Simulation summary

We ran r2SCAN+rVV10 on Ca3Bi2Se6 (No. 166) and found that its compression modulus is 40 GPa.
We ran r²SCAN on a neutral Ta-site vacancy in 1:2 ordered perovskite Ba3MgTa2O9 (Ta-rich) and found that its E_form is 15.17 eV.